Simulation summary

Q: What does DD-PBE0 on HSE06 geometries give for a substitutional Mn atom in germanium-I (at the measured lattice, charge -1, spin 2, about Cs symmetry, nucleus: Ge with 4 Ge at 2.43 to 2.46 Å, 4.01 Å from the atom with the most spin, mean of 2 alike) (remark: the isotropic part lacks core polarization)?
A: The isotropic component of the germanium-73 hyperfine tensor is -5.01 MHz and the anisotropic ⁷³Ge hyperfine coupling constant b (A∥ = a + 2b) is -0.15 MHz.

Task: estimate the hybrid DFT (HSE06) result for a Ni-for-Ge substitution in rutile germania (charge -2, spin 1, about D2h symmetry, nucleus: Ge with 6 O at 1.81 to 1.93 Å, 2.84 Å from the atom with the most spin, mean of 2 alike) (remark: the isotropic part lacks core polarization).
Answer: isotropic component of the germanium-73 hyperfine tensor 2.31 MHz and anisotropic ⁷³Ge hyperfine coupling constant b (A∥ = a + 2b) -0.08 MHz

Task: estimate the PBEsol on HSE06 geometries result for an Ag-for-Si substitution in zinc-blende Si0.5Ge0.5 (an ordered alloy, charge -2, spin 1/2, about C1 symmetry, nucleus: Ge with 4 Si at 2.40 to 2.41 Å, 3.89 Å from the atom with the most spin) (remark: the isotropic part lacks core polarization).
Answer: isotropic component of the germanium-73 hyperfine tensor -12.7 MHz and anisotropic ⁷³Ge hyperfine coupling constant b (A∥ = a + 2b) -1.50 MHz